Calculated properties

According to RPBE//r2SCAN+rVV10, the reaction Zr* + F* + HCOOH(g) → Zr(HCOO)* + HF(g) at a top Zr atom (originally bonded to 6 F) on β-ZrF4(-111) (1.80 nm² cell) (remark: not checked against measurements) has a ligand uptake energy (negative = exothermic) of 0.72 eV.

According to optB88-vdW//rev-vdW-DF2, the reaction IrCl(CO)3(g) + 1/2 SiH4(g) → Ir(s) + 1/2 SiCl2(g) + 3 CO(g) + H2(g) (remark: this method missed its lab check, putting depositions too far uphill) has a ΔE_rxn (electronic) of 1.85 eV, a reaction free energy at 200 °C with each gas at 1 bar of -0.27 eV, a reaction free energy at 300 °C with each gas at 1 bar of -0.67 eV and a reaction free energy at 400 °C with each gas at 1 bar of -1.06 eV.